Simulation summary

We ran r²SCAN on r²SCAN+rVV10 geometries on a surface Hf atom (bonded to 5 F and O, and to N of the adsorbate; 0.7 Å below the adsorbate-free surface's top heavy atom) beside intact adsorbed ZrCp(NMe2)3 on fluorinated monoclinic HfO2(-111), with 18.3 F per nm² (coverage 0.76 per nm²) (remark: the surface is metastable, as it has a lower form; partly dissociated, with a bond stretched by over 18%; a bond of the surface opens) and found that its net Bader charge of the hafnium atom in the ground state is 2.73 e.